KSbSe2 (P2/c) was studied in PBE, where its electron effective mass m* equals 0.39 m_0.
Within r2SCAN, ordered Si0.5Ge0.5O2 (Pnc2) is found to have an electron effective mass m* of 0.34 m_0.